DFT results

At the HSE06 ΔSCF level, an O atom (bonded to 4 Al at 1.83 to 1.98 Å; 2.4 Å from the defect's centre; 2.7 Å into the amorphous Al2O3 from the interface at the Ga face (0001) of Al0.25Ga0.75N) at an O vacancy with added F (charge +1; 0.8 Å into the amorphous Al2O3 from the interface at the Ga face (0001) of Al0.25Ga0.75N) in a stack of Al0.25Ga0.75N(0001)–Al2O3 interface structure (remark: atoms' shifts narrowly missed their lab check; one small model of the interface; the glass has partly ordered) shows a core-level O 1s binding-energy shift (relative to the mean line inside the amorphous Al2O3 without the defect) of 1.37 eV.
At the r2SCAN ΔSCF on r2SCAN+rVV10 geometries level, an O atom (in ClMoO2; bonded to Mo; accepting an H bond from O) of the adsorbed product of the step O-H* + MoO2Cl2 → O-MoO2Cl* + HCl on surface-hydroxylated anatase TiO2(001) (4.7 OH_t/nm²) (surface coverage 0.78 nm⁻²) (remark: not checked against measurements; the real surface's full reconstruction is left out; the product may have lower forms) shows a core-level O 1s binding-energy shift (relative to O bonded to Mo in gaseous MoO2Cl2) of -1.65 eV and an initial-state part of the O 1s shift (relative to O bonded to Mo in gaseous MoO2Cl2) of -0.11 eV.
At the r2SCAN ΔSCF level, an O atom (neighbours Ga at 1.84 Å (which has 4 O), Ga at 2.00 Å (5 O), Zn at 2.05 Å (4 O), Zn at 2.18 Å (5 O)) in amorphous InGaZnO_x (In/Ga/Zn molar ratio 3/2/1) (quenched sample no. 7, free of defects) (remark: not checked against measurements; a learned potential made the glass) shows a core-level O 1s binding-energy shift (relative to its element's mean in the defect-free film) of 0.09 eV.
According to RPBE ΔSCF on r2SCAN+rVV10 geometries, an O atom (bonded to C; one of 7 alike) of intact adsorbed Co2(CO)8 on CoSi2(111) (bare, Si-Co-Si termination) (surface coverage 0.91 nm⁻²) (remark: not checked against measurements; at best metastable, as a reacted form is lower; a charge-transfer final state, so the main line may lie higher) has a core-level O 1s binding-energy shift (relative to O bonded to C in gaseous Co2(CO)8, a mean over 6 such atoms, after adding the adsorbate-free surface's work function) of -1.72 eV.
According to r2SCAN ΔSCF, an O atom (neighbours Ga at 1.86 Å (which has 4 O), Zn at 1.99 Å (4 O), Zn at 2.02 Å (3 O), Zn at 2.03 Å (5 O); 2.54 Å from the defect) at an O vacancy holding one H (charge +1; as H on metal; the missing O was bonded to 1 In, 1 Ga and 2 Zn; nearest metals Zn at 1.9 Å, Zn at 2.0 Å, Ga at 2.4 Å, In at 2.4 Å and Zn at 2.9 Å) in amorphous In-Ga-Zn oxide (In:Ga:Zn = 1:3:6) (remark: not checked against measurements; a learned potential made the glass; without the cell's charged background, about 0.2 eV higher per unit of positive charge) has a core-level O 1s binding-energy shift (relative to its element's mean in the defect-free film) of 0.72 eV.
At the r2SCAN ΔSCF on HSE06 geometries level, an O atom (bonded to 2 Si at 1.61 to 1.62 Å with an angle of 136°; 2.2 Å from the defect's centre; 2.2 Å into the amorphous SiO2 from the interface at the C face (000-1) of 4H-SiC) at an O vacancy (charge 0; 3.4 Å into the amorphous SiO2 from the interface at the C face (000-1) of 4H-SiC) in a stack of nitrided SiO2 on the (0001) and (000-1) faces of 4H-SiC (remark: atoms' shifts narrowly missed their lab check; one small model of the interface) shows a core-level O 1s binding-energy shift (relative to the same atom without the defect) of 0.03 eV.
At the r2SCAN ΔSCF level, an O atom (neighbours Ga at 1.85 Å (which has 4 O), Ga at 1.89 Å (4 O), In at 2.13 Å (5 O); 2.38 Å from the defect) at an O vacancy (charge +2; the missing O was bonded to 1 In and 2 Ga; nearest metals Ga at 1.9 Å, In at 2.2 Å, Ga at 2.3 Å, Ga at 3.2 Å and Ga at 3.3 Å) in amorphous oxide of In and Ga in the atomic ratio 1:5 (remark: not checked against measurements; a learned potential made the glass; without the cell's charged background, about 0.2 eV higher per unit of positive charge) shows a core-level O 1s binding-energy shift (relative to its element's mean in the defect-free film) of 0.51 eV.
According to HSE06 ΔSCF on r2SCAN geometries, an O atom (of a hydroxyl; neighbours Ga at 1.90 Å (which has 5 O), In at 2.19 Å (5 O); H at 0.981 Å; 0.98 Å from the defect) at interstitial H (charge -1; as a hydroxyl; nearest metals Ga at 2.3 Å, Ga at 2.4 Å, In at 2.6 Å, In at 2.8 Å and Ga at 3.0 Å) in amorphous oxide of In and Ga in the atomic ratio 2:1 (remark: a learned potential made the glass; it may ionize in a larger cell; metals trap two of the electrons, and in HSE06 such forms are almost never as stable as charge +1; includes a lasting rearrangement of the glass; without the cell's charged background, about 0.2 eV higher per unit of positive charge) has a core-level O 1s binding-energy shift (relative to its element's mean in the defect-free film) of 0.24 eV.
At the PBEsol ΔSCF on r2SCAN geometries level, Os at the Ge position in rutile germanium oxide (charge +2, atom: O with 2 Ge at 1.90 to 1.97 Å and 1 Os at 1.92 Å, 1.9 Å from the defect) (remark: such values missed their lab check; less sure, as charge may have moved towards the hole) shows a core-level O 1s binding-energy shift (relative to the perfect crystal) of 0.80 eV.
According to PBEsol ΔSCF on r2SCAN geometries, the Ca–vacancy complex (Ca_La–V_O) in rhombohedral perovskite lanthanum aluminum oxide (charge +1, atom: O with 2 Al at 1.85 to 1.95 Å, 3 La at 2.63 to 2.82 Å and 1 Ca at 2.65 Å, 2.5 Å from the defect) (remark: such values missed their lab check) has a core-level O 1s binding-energy shift (relative to the perfect crystal) of 0.21 eV.
According to r2SCAN ΔSCF, the Hf–vacancy complex (Hf_Ga–V_Ga) in beta-gallia (charge -2, on the Ga site with 4 O at 1.84 to 1.87 Å, atom: O with 2 Ga at 1.95 to 1.96 Å and 1 Hf at 2.04 Å, 2.0 Å from the defect) (remark: such values missed their lab check) has a core-level O 1s binding-energy shift (relative to the same site in the perfect crystal) of -1.17 eV, a core-level O 1s binding-energy shift (relative to the mean over O's sites in the perfect crystal) of -1.40 eV, an initial-state part of the O 1s shift (relative to the same site in the perfect crystal) of -1.11 eV and a final-state (screening) part of the O 1s shift (relative to the same site in the perfect crystal) of -0.06 eV.
At the r2SCAN ΔSCF on r2SCAN+rVV10 geometries level, a surface O atom (bonded to 2 La, and to Si of the adsorbate; 0.1 Å above the adsorbate-free surface's top heavy atom) beside reacted SiHCl3 (split into Cl2HSi (on O) and Cl (on La)) on hydroxylated hexagonal La2O3(0001), with 10.0 OH per nm² (coverage 0.83 per nm²) (remark: its lab check passed, but had no case like this; one of several forms of this termination; the surface is metastable, as it has a lower form; the substrate's O line converged slowly; other products may be lower; a little less sure, as it converged slowly) shows a core-level O 1s binding-energy shift (relative to the substrate's own line) of 2.43 eV and a final-state (screening) part of the O 1s shift (relative to the substrate's own line) of 1.06 eV.
At the HSE06 ΔSCF on r2SCAN geometries level, the Al–Zr complex (Al_Hf–Zr_Hf) in baddeleyite-type hafnium dioxide (charge -1, atom: O with 1 Al at 1.94 Å, 1 Zr at 2.09 Å and 1 Hf at 2.14 Å, 1.9 Å from the defect) (remark: such values missed their lab check) shows a core-level O 1s binding-energy shift (relative to the same site in the perfect crystal) of -0.45 eV and a core-level O 1s binding-energy shift (relative to the mean over O's sites in the perfect crystal) of -0.71 eV.
At the HSE06 ΔSCF on r2SCAN geometries level, an O atom (neighbours Ga at 1.90 Å (which has 4 O), Ga at 1.91 Å (4 O), Zn at 1.95 Å (4 O), Zn at 2.27 Å (4 O); 1.59 Å from the defect) at an O vacancy (charge +2; the missing O was bonded to 1 In, 1 Ga and 2 Zn; nearest metals Zn at 2.1 Å, Zn at 2.3 Å, Ga at 2.3 Å, In at 2.6 Å and Ga at 2.9 Å) in amorphous InGaZnO_x (In/Ga/Zn molar ratio 1/1/4) (remark: not checked against measurements; a learned potential made the glass; without the cell's charged background, about 0.2 eV higher per unit of positive charge) shows a core-level O 1s binding-energy shift (relative to its element's mean in the defect-free film) of 1.27 eV.
According to r2SCAN ΔSCF on HSE06 geometries, an O atom (bonded to 1 H at 1.00 Å, 2 Hf at 2.12 to 2.56 Å and 1 Zn at 2.17 Å; bonded to the added H; 1.0 Å into the amorphous HfO2 from the interface) at Al on In's site with added H (charge +1; 0.6 Å into the amorphous In3GaZn2O8 from the interface) in a stack of amorphous HfO2 on amorphous In3GaZn2O8 (remark: atoms' shifts narrowly missed their lab check; one small model of the interface) has a core-level O 1s binding-energy shift (relative to the same atom without the defect) of 1.72 eV.
According to r2SCAN ΔSCF on HSE06 geometries, an O atom (bonded to 3 Hf at 2.03 to 2.27 Å; 4.6 Å from the defect's centre; 3.3 Å into the amorphous HfO2 from the interface) at an O vacancy with added H (charge +1; 1.7 Å into the amorphous HfO2 from the interface) in a stack of HfO2/Si(001) interface (remark: atoms' shifts narrowly missed their lab check; one small model of the interface; atoms move off their sites; the passivant doesn't stay bonded at the defect) has a core-level O 1s binding-energy shift (relative to the same atom without the defect) of 0.35 eV.
According to HSE06 ΔSCF on r2SCAN geometries, an O atom (neighbours Ga at 1.92 Å (which has 5 O), In at 2.13 Å (6 O), In at 2.20 Å (5 O); 3.28 Å from the defect) at an O vacancy holding one H (charge -1; as H on metal; the missing O was bonded to 2 In and 2 Ga; nearest metals In at 1.8 Å, Ga at 2.0 Å, In at 2.1 Å, Ga at 2.5 Å and Ga at 3.7 Å) in amorphous oxide of In and Ga in the atomic ratio 1:2 (remark: not checked against measurements; a learned potential made the glass; metals trap two of the electrons, and in HSE06 such forms are almost never as stable as charge +1; without the cell's charged background, about 0.2 eV higher per unit of positive charge) has a core-level O 1s binding-energy shift (relative to its element's mean in the defect-free film) of -1.06 eV.
According to r2SCAN ΔSCF on HSE06 geometries, an O atom (bonded to 3 Hf at 2.01 to 2.21 Å; 2.9 Å from the defect's centre; 2.9 Å into the amorphous HfO2 from the SiO2/HfO2 interface nearest the channel's upper face) at an O vacancy (charge 0; 3.5 Å into the amorphous HfO2 from the SiO2/HfO2 interface nearest the channel's upper face) in a stack of HfO2/SiO2 gate stack on Si(110) (remark: atoms' shifts narrowly missed their lab check; one small model of the interface; includes this model's interface dipole; not converged with the cell's size) has a core-level O 1s binding-energy shift (relative to the mean line inside the amorphous SiO2 on the channel's upper face without the defect) of -1.90 eV.
According to LAK ΔSCF on r2SCAN geometries, an O atom (bonded to 1 Si at 1.68 Å and 2 Hf at 2.06 to 2.17 Å; bonded to the added Si; 3.9 Å into the monoclinic HfO2(010) from the electrode's outer plane) at Si on Hf's site (3.2 Å into the monoclinic HfO2(010) from the electrode's outer plane) in a stack of monoclinic HfO2(010) between Pt(111) electrodes (remark: atoms' shifts narrowly missed their lab check; one small model of the interface; atoms move off their sites; the shift's zero is unsure by a few tenths of an eV) has a core-level O 1s binding-energy shift (relative to the mean line 3 to 5.5 Å from the metal in the monoclinic HfO2(010) without the defect) of 0.68 eV.
According to r2SCAN ΔSCF, the Ge–Y complex (Ge_Al–Y_Al) in sapphire (aluminium oxide) (charge +1, atom: O with 2 Al at 1.86 to 1.91 Å, 1 Ge at 1.94 Å and 1 Y at 2.35 Å, 1.9 Å from the defect) (remark: such values missed their lab check) has a core-level O 1s binding-energy shift (relative to the perfect crystal) of 0.37 eV, an initial-state part of the O 1s shift (relative to the perfect crystal) of 0.74 eV and a final-state (screening) part of the O 1s shift (relative to the perfect crystal) of -0.37 eV.
According to r2SCAN ΔSCF on HSE06 geometries, an O atom (bonded to 2 Al at 1.73 Å and 1 Zn at 1.94 Å; bonded to the added Zn; 3.7 Å into the amorphous Al2O3 from the interface) at Zn on Al's site (charge -1; 5.2 Å into the amorphous Al2O3 from the interface) in a stack of Al2O3 on InGaZn4O7 (both amorphous) (remark: atoms' shifts narrowly missed their lab check; one small model of the interface) has a core-level O 1s binding-energy shift (relative to the mean line inside the amorphous Al2O3 without the defect) of -0.68 eV.
According to HSE06 ΔSCF on r2SCAN geometries, an O atom (of a hydroxyl; neighbours Zn at 1.93 Å (which has 4 O), Zn at 2.19 Å (5 O), In at 2.44 Å (6 O); H at 0.986 Å; 0.99 Å from the defect) at interstitial H (charge -1; as a hydroxyl; nearest metals Zn at 2.5 Å, Zn at 2.6 Å, In at 2.7 Å, In at 2.8 Å and In at 2.9 Å) in amorphous oxide of In and Zn in the atomic ratio 2:1 (remark: a learned potential made the glass; metals trap two of the electrons, and in HSE06 such forms are almost never as stable as charge +1; includes a lasting rearrangement of the glass; without the cell's charged background, about 0.2 eV higher per unit of positive charge) has a core-level O 1s binding-energy shift (relative to its element's mean in the defect-free film) of 0.50 eV.
At the PBEsol ΔSCF on HSE06 geometries level, an O atom (bonded to 3 Si at 1.78 to 1.90 Å; 2.3 Å from the defect's centre; 1.8 Å into the amorphous SiO2 from the Si0.75Ge0.25/SiO2 interface at the channel's upper face) at a Si dangling bond (backed by one Ge, one O and one Si) with added O (charge +1; 0.2 Å into the Si0.75Ge0.25 from the Si0.75Ge0.25/SiO2 interface at the channel's upper face) in a stack of HfO2/SiO2 on strained Si0.75Ge0.25(001) lattice-matched in plane to Si (remark: atoms' shifts narrowly missed their lab check; one small model of the interface; the alloy is an ordered stand-in; the defect has rebonded away from its first site) shows a core-level O 1s binding-energy shift (relative to the mean line inside the amorphous SiO2 on the channel's upper face without the defect) of 1.47 eV, an initial-state part of the O 1s shift (relative to the mean line inside the amorphous SiO2 on the channel's upper face without the defect) of 2.34 eV and a final-state (screening) part of the O 1s shift (relative to the mean line inside the amorphous SiO2 on the channel's upper face without the defect) of -0.87 eV.
At the r2SCAN ΔSCF on HSE06 geometries level, an O atom (bonded to 2 Si at 1.55 to 1.68 Å with an angle of 146°; 2.4 Å from the defect's centre; 6.4 Å into the amorphous SiO2 from the other interface) at an O vacancy (charge +2; 5.9 Å into the amorphous SiO2 from the interface) in a stack of Al2O3 on SiO2 (both amorphous) (remark: atoms' shifts narrowly missed their lab check; one small model of the interface; a final state kept from drawing electrons into an empty level) shows a core-level O 1s binding-energy shift (relative to the same atom without the defect) of 3.27 eV.